DFT results

An O atom (bonded to 3 In and 1 Ga at 1.86 to 2.32 Å) in amorphous 10:1:1 indium-gallium-zinc oxide (undefected host, quenched structure no. 1) was studied in HSE06 on r2SCAN geometries (remark: such values missed their lab check; a learned potential made the glass), where its ¹⁷O quadrupolar coupling constant C_Q equals -2.66 MHz.
the reaction Ni(PF3)2* → Ni(PF3)* + PF3* on Si-terminated NiSi2(111) was studied in rev-vdW-DF2, where its stretched Ni-P bond length in the TS geometry (bond breaking) equals 2.41 angstrom, its imaginary frequency of the transition state (magnitude, rigid slab) equals 53 cm⁻¹, its q_Bader(ads) at the TS equals -0.32 e and its ΔE_ZPE‡ for the forward reaction equals -0.03 eV.
the gas-phase dissociative electron attachment e⁻ + SiH2Me → SiHMe⁻ + H was studied in CCSD(T)//ωB97X-D3(BJ) (remark: not checked against measurements), where its minimum energy thermochemically required for the reaction at 0 K equals 2.16 eV.
gaseous SiF3(NCO) (name: trifluoro(isocyanato)silane) was studied in binary-encounter-Bethe (BEB) theory on Hartree-Fock orbitals with an ωB97M-V threshold (remark: not checked against measurements), where its maximum total electron ionization cross section σ_max equals 8.34 Å² and its E(σ_max) for electron-impact ionization equals 112 eV.
amorphous Ga2O3 with one added water molecule (intact or forming two hydroxyl groups) (at a site beside a void where it rests at charge 0 as two hydroxyls, with O bonded to Ga at 1.89 Å, Ga at 1.92 Å, and O bonded to Ga at 1.93 Å, Ga at 2.14 Å, Fermi level at the conduction band minimum, against water vapour) was studied in DFT-r2SCAN (remark: a learned potential made the glass; not checked against measurements, and a related check on crystals missed; without dispersion; one site in one model), where its formation energy in charge state 0 equals -1.72 eV.
a free-standing (100) film of 6 cation layers cut from monoclinic (P21/c) HfO2 (at +3% biaxial strain, bare) was studied in HSE06 on r2SCAN+rVV10 geometries (remark: this method missed its lab check; the k-mesh can miss a band edge), where its ionization energy from the bulk VBM averaged over both surfaces equals 8.67 eV.
CH3CH(CH3)CH(CH3)CH3_ads on ruthenium (10-11) was studied in rev-vdW-DF2, where its ΔZPVE on adsorption equals -0.06 eV, its total net Bader charge summed over the adsorbate atoms equals 0.01 e, its adsorption-induced work function change at a coverage of one adsorbate per 0.93 nm² equals -0.82 eV and its largest harmonic frequency of the adsorbed species equals 3037 cm⁻¹.
Within CCSD(T)//ωB97X-D3(BJ), the gas-phase dissociation MeCp → C6H6 (SMILES CC1=CC=C[C]1) + H (parent molecule: methylcyclopentadienyl radical) (remark: not checked against measurements) is found to have a ΔE_diss(0 K) of 4.85 eV.
Within DFT-r2SCAN, a Zn atom (bonded to 4 O at 1.89 to 2.12 Å) in amorphous InZnO_x (In/Zn = 2/1) (undefected host, quenched structure no. 2) (remark: such values missed their lab check; a learned potential made the glass) is found to have a QCC C_Q for Zn-67 of -21.0 MHz and a quadrupolar asymmetry parameter η_Q of 0.67.
Within harmonic transition-state theory on rev-vdW-DF2, Rh(CH3)(CO)2(ads) → Rh(CO)2(ads) + CH3(ads) on Rh(211) (remark: this method missed its lab check on barriers) is found to have a log10 k_fwd (s⁻¹) at 200 °C of 12.6, a log10 k_fwd (s⁻¹) at 300 °C of 12.7, a log10 k_fwd (s⁻¹) at 400 °C of 12.7 and a log10 of the reverse rate coefficient in s⁻¹ per surface site at 300 °C, for unit coverages of the reacting species of 10.1.
MoCl5 adsorbed on a full inhibitor layer of tris(dimethylamino)(methyl)silane (bound by SiMe(NMe2)3 + H* → SiC5H15N2* + C2H7N; 1.4 per nm²) on amorphous SiO2 with 4.1×10¹⁴ OH/cm² (slab cell with a surface area of 1.45 nm²) was studied in r2SCAN+rVV10 (remark: one patch of a glass that a learned potential made; the adsorbed precursor is ionized, so this holds only at about one per cell; the slab has a lower form), where its minimum interatomic distance between Cl of the adsorbed molecule and H of the substrate surface equals 2.17 angstrom, its precursor Mo height relative to the top of the undisturbed layer (highest heavy atom) equals 0.2 angstrom and its net Bader charge of the adsorbed molecule equals -0.49 e.
A substitutional Ru impurity at the Zr site (Ru_Zr) in monoclinic ZrO2 (total magnetic moment 3 μB for q = +1 and 2 μB for q = 0) was studied in DFT-r2SCAN (remark: from an extrapolated curve; such barriers missed their lab check, and real ones can be far lower), where its classical activation energy for electron capture at charge +1, from the CC diagram equals 1.26 eV.
the gas-phase ion-pair formation e⁻ + NsBu2 → CH3CH2CH(CH3)N⁺ (rearranged) + CH3CHCH2CH3⁻ + e⁻ (parent molecule: di-sec-butylaminyl radical) was studied in PBE0-D3(BJ)//ωB97X-D3(BJ) (remark: not checked against measurements), where its minimum energy thermochemically required for the reaction at 0 K equals 9.48 eV.
a free-standing h-BN monolayer with one HCl molecule on it and a four-atom pore (one N and its three neighbours removed) whose 6 edge atoms are replaced by O (physisorbed) was studied in HSE06-D3(BJ) on r2SCAN+rVV10 geometries, where its theoretical occupied–unoccupied gap at the Brillouin-zone centre (68-atom periodic sheet) equals 5.89 eV.
gaseous [MoOF4]2 was studied in PBE0-D3(BJ), where its dipole moment of the molecule, μ equals 0.00 D, its highest occupied molecular orbital (HOMO) energy equals -11.93 eV, its theoretical HOMO–LUMO gap equals 6.83 eV, its zero-point correction equals 71.9 kJ/mol, its standard absolute molar entropy, 298 K equals 500 J/(mol K) and its harmonic wavenumber of the strongest infrared band equals 753 cm⁻¹.
the gas-phase DEA channel SiH3(NH2) + e⁻ → SiH3 + NH2⁻ was studied in ωB97M-V//ωB97X-D3(BJ) (remark: not checked against measurements), where its minimum energy thermochemically required for the reaction at 0 K equals 3.73 eV.
Within r2SCAN+rVV10, a surface Ru atom (bonded to 6 Al and 4 Ru, and to N of the adsorbate; level with the adsorbate-free surface's top heavy atom; one of 2 alike) beside reacted NF3 (split into N (on Al and Ru) and 3 × F (on Al and Ru)) on bare (110) face of RuAl (1.00 nm⁻² coverage) (remark: other products may be lower) is found to have a smallest bonded Ru–Al distance of 2.52 angstrom, a maximum bond distance r_max(Ru–Al) of 2.70 angstrom, a smallest bond length d(Ru–Ru) of 2.82 angstrom, a length of the longest ruthenium–ruthenium bond of 3.13 angstrom and a Ru(surface)-N(adsorbate) bond distance of 1.85 angstrom.
Within rev-vdW-DF2//r2SCAN+rVV10, the reaction H* + H* → H2(g) (recombinative desorption) at the two atoms of one dimer (Si-H and Ge-H) on H-terminated Si0.5Ge0.5(001)-(2×1), pseudomorphically strained to Si (−2.0%) (lateral cell area of 2.36 nm²) (remark: not checked against measurements; one random arrangement of the alloy; other bonds change too; the surface rearranged as it relaxed) is found to have a ΔE to the non-interacting products (reaction energy) of 1.38 eV, a ΔE_rxn (adsorbed products, before desorption) of 1.32 eV and a desorption energy of the gaseous product of 0.06 eV.
an additional Cl atom in a-Ti35Si22N43 (in one cell, at the highest saddle of the easiest endless path, with nearby atoms Ti 2.37, Ti 2.38, N 2.42, N 2.42, Ti 2.44, N 2.49, Ti 2.55 Å away, without zero-point energy) was studied in RPBE on rescaled r2SCAN geometries (remark: not checked against measurements; a most stable site has a host atom moved to another place, and a lower one may have been missed; for H in metallic glasses such barriers are mostly above the measured ones; a learned potential made the glass), where its E_a,diff equals 3.28 eV.
The reaction BuPO3H2 → PC4H10O3* + H* (BuPO3H2 = butylphosphonic acid) on amorphous Ta2O5 with 4.7×10¹⁴ OH/cm² (A = 1.27 nm², P = 10 Pa) was studied in transition-state theory on r2SCAN+rVV10 (remark: this method missed its lab check on sticking probabilities; a higher saddle may lie on the way; no saddle was found; one patch of a glass that a learned potential made; the product can fall back, so it assumes a further step that takes 1 s; the slab has a lower form), where its lg(r_net / s⁻¹) per site, competing pathways excluded, T = 150 °C equals 4.3, its lg(r_net / s⁻¹) per site, competing pathways excluded, T = 250 °C equals 4.3, its lg(r_net / s⁻¹) per site, competing pathways excluded, T = 350 °C equals 3.7 and its lg(r_net / s⁻¹) per site, competing pathways excluded, T = 450 °C equals 1.1.
F interstitial in an amorphous Ga-Zn mixed oxide (Ga:Zn = 5:1 by moles of metal) (fluoride site at q = -1, bond lengths F–Ga 1.96 Å and F–Zn 2.04 Å, E_F at the CBM, referenced to ½F2) was studied in DD-PBE0 (remark: a learned potential made the glass; not checked against measurements; one site in one model), where its formation energy in charge state -1 equals -4.30 eV.
the isolated neutral Na–Br diatomic system (lowest-energy electronic solution found, head-on encounter, energy as E_CM) was studied in scalar-relativistic r2SCAN (remark: not checked against measurements), where its r_min at 1 eV equals 1.750 angstrom, its r_min at 3 eV equals 1.665 angstrom, its r_min at 10 eV equals 1.474 angstrom, its r_min at 30 eV equals 1.201 angstrom, its r_min at 100 eV equals 0.902 angstrom and its r_min at 300 eV equals 0.682 angstrom.
4H-SiC (P63mc) (4H polytype, hexagonal (h) C site) was studied in DFT-r2SCAN, where its on-site force constant of C along the softest direction equals 25.0 eV/Å², its on-site force constant of C along the intermediate principal axis equals 25.5 eV/Å² and its largest eigenvalue of the on-site force-constant matrix of C equals 25.5 eV/Å².
the gas-phase dissociative electron attachment e⁻ + CaMe → Ca + CH3⁻ was studied in B2GP-PLYP-D3(BJ)//ωB97X-D3(BJ) (remark: not checked against measurements), where its minimum energy thermochemically required for the reaction at 0 K equals 1.41 eV.
Within r2SCAN with semicore states, the 24 Zn atoms in amorphous Ga-Zn oxide (Ga:Zn = 2:1) (defect-free, quenched sample 1) (remark: such values missed their lab check; a learned potential made the glass) is found to have an absolute zinc-67 quadrupolar coupling C_Q averaged over all zinc atoms of 22.6 MHz, a magnitude of the ⁶⁷Zn quadrupole coupling constant C_Q averaged over the 18 atoms with 4 O nearest neighbors of 21.8 MHz and a magnitude of the ⁶⁷Zn quadrupole coupling constant C_Q averaged over the 4 atoms with 5 O nearest neighbors of 21.2 MHz.
Within RPBE on rescaled r2SCAN geometries, the V_Pt–F complex in PtAl2 (Fm-3m) (remark: not checked against measurements; a lower, broken-up form of the interstitial isn't counted) is found to have a base-10 logarithm of the number of vacancies per host atom needed to bind half of the fluorine atoms at 100 °C of -30.4, a base-10 logarithm of the number of vacancies per host atom needed to bind half of the fluorine atoms at 400 °C of -17.0 and a base-10 logarithm of the number of vacancies per host atom needed to bind half of the fluorine atoms at 800 °C of -10.8.
the gas-phase dissociation tmeda → (CH3)2NCHCH2N(CH3)2 + H (parent molecule: tetramethylethylenediamine) was studied in ωB97M-V//ωB97X-D3(BJ) (remark: not checked against measurements), where its ΔE_diss(0 K) equals 3.76 eV.
Within rev-vdW-DF2, the reaction 2 Co(iPr-amd)2(g) + 9 Al(CH3)3(g) + 3/2 H2(g) → Co2Al9(s) + 10 CH3CHCH2(g) + 8 HCN(g) + 21 CH4(g) (iPr-amd: N,N'-diisopropylacetamidinate) (remark: this method missed its lab check, putting depositions too far uphill) is found to have a ZPE-uncorrected reaction energy (electronic energies only) of 1.71 eV, a thermodynamic driving force as ΔG of reaction at 200 °C, each gas at 1 bar of -15.89 eV, a thermodynamic driving force as ΔG of reaction at 300 °C, each gas at 1 bar of -19.30 eV and a thermodynamic driving force as ΔG of reaction at 400 °C, each gas at 1 bar of -22.64 eV.
Within DLPNO-CCSD(T)/CBS//B3LYP-D4 plus ωB97M-V/SMD solvation with no outer waters, the complexation equilibrium [Zn(H2O)6]²⁺ + C7H5N2⁻ ⇌ [Zn(C7H6N2)(OH)(H2O)2]⁺ + 3 H2O in water (ligand, in any protonation state: benzimidazole) (remark: the same calculation in ωB97M-V/SMD missed its lab check; the method's mean absolute error on like measurements is 9.5 log units) is found to have a log10 of the association constant at 25 °C of 13.9.
HBr adsorbed on hydroxylated α-Al2O3(0001), with 15.3 bridging OH per nm² (coverage 0.73 per nm², intact) was studied in RPBE-D3//r2SCAN+rVV10 (remark: not checked against measurements; at best metastable, as a reacted form is lower in r2SCAN+rVV10), where its adsorption energy E_ads (negative = exothermic) equals -0.38 eV.
the gas-phase dissociative ionization e⁻ + GaCl(NEtMe) → Ga(NEtMe)⁺ + Cl + 2 e⁻ was studied in B2GP-PLYP-D3(BJ)//ωB97X-D3(BJ) (remark: not checked against measurements), where its minimum energy thermochemically required for the reaction at 0 K equals 9.81 eV.
The reaction O-H* + Hf(NMe2)4 → O-Hf(NMe2)3* + HNMe2 (Hf(NMe2)4 = tetrakis(dimethylamido)hafnium) at a full inhibitor layer of aniline (bound by aniline + OH* → C6H6N* + H2O; 2.7 per nm²) on amorphous TiO2 with 4.1×10¹⁴ OH/cm² (slab cell with a surface area of 1.46 nm²) was studied in rev-vdW-DF2//r2SCAN+rVV10 (remark: not checked against measurements; one patch of a glass that a learned potential made), where its ΔE_TS (vs. separated reactants) equals -0.89 eV, its activation energy from the adsorbed state equals 1.03 eV and its increase in TS energy caused by the inhibitor, relative to the uninhibited surface, each at its best site equals 0.88 eV.